Computed values

ordered In0.25Ga0.75P0.5As0.5(010) surface [Cm, #8], 8.0 Å thick; SevenNet-l3i5 (machine-learned potential); surface formation energy: 0.59 J/m2
zinc-blende GaN [F-43m], (110) surface, 4.8 Å film; DFT-LDA (remark: doubtful: it includes the strain energy of another functional's geometry); surface formation energy: 2.16 J/m2
GaAlN2 [Cm], (010) surface, 6.3 Å film; revPBE+D3 (remark: doubtful: it includes the strain energy of another functional's geometry); surface formation energy: 2.38 J/m2
TaNbO5(100) surface [Pmn21, #31], 7.7 Å thick; SevenNet-l3i5 (machine-learned potential); surface formation energy: 0.63 J/m2
V2C(10-10) surface [P-3m1, #164], 12.4 Å thick; PET-OMat-S (machine-learned potential); surface formation energy: 3.16 J/m2
Th3Ge2(101) surface [P4/mbm, #127], 5.5 Å thick; PET-OMat-S (machine-learned potential); surface formation energy: 1.34 J/m2
ordered In0.8Ga0.2Sb(100) surface [I-4m2, #119], 4.6 Å thick; r2SCAN meta-GGA; surface formation energy: 0.39 J/m2
Mg2SnO4(100) surface [Pbam, #55], 7.8 Å thick; DFT (PBE); surface formation energy: 1.49 J/m2